{"formula": "BaBiCuSe3", "sg": "Pnma, no. 62", "xc": "r2SCAN", "formation energy per atom [eV/atom]": -1.0}
{"formula": "PtSn2O6", "sg": "P42/mnm, no. 136", "case": "(100) face", "xc": "r2SCAN", "specific surface energy [J m⁻²]": 1.7}
{"formula": "Zr3V5Si", "sg": "C2/m, no. 12", "xc": "r2SCAN", "density [g/cm^3]": 6.12, "decomposition energy ΔEd (compound minus competing phases) [meV per atom]": 90, "cohesive energy (E_coh) [eV/atom]": 5.20, "electronic density of states at the Fermi level N(EF) [per eV per atom]": 1.14}
{"formula": "Zr2Nb7Pb", "sg": "P4/mmm, no. 123", "xc": "r2SCAN", "formation energy per atom [eV/atom]": 0.0}
{"formula": "MgInSe2", "sg": "P4/mmm", "xc": "r2SCAN", "formation energy per atom [eV/atom]": -0.9}
{"formula": "Ba2BiGaO6", "sg": "Fm-3m, no. 225", "xc": "r2SCAN", "formation energy per atom [eV/atom]": -2.2}
{"formula": "Ca2PtO4", "sg": "Pbam, no. 55", "case": "temperature: 300", "xc": "Boltzmann equation in PET-MAD, on a structure that the potential relaxed and DFT didn't", "ratio of coherences' conductivity κC to total lattice thermal conductivity at 300 K (Boltzmann equation, machine-learned force field) [%]": 1.81, "MLIP-BTE ratio of four-phonon to total scattering for heat-conducting modes at T = 300 K [%]": 7.0, "phonon mean free path at 50% cumulative lattice thermal conductivity at 300 K (BTE, machine-learning potential) [nm]": 43.0, "lattice thermal conductivity along the a axis at 300 K from the Boltzmann transport equation with a machine learning interatomic potential [W/m-K]": 7.77, "MLIP-BTE κl ∥ b at 300 K [W/m-K]": 11.04, "lattice contribution to the c-axis thermal conductivity at 300 K from Boltzmann transport theory with a machine learning potential (MLP) [W/m-K]": 29.16}
{"formula": "lithium metaborate (LiBO2)", "sg": "R-3m, no. 166", "xc": "HSE06, on the structure from r²SCAN, of the electrons alone, at long wavelengths", "Δn (HSE06)": 0.165, "refractive index from the HSE06 hybrid functional": 1.543}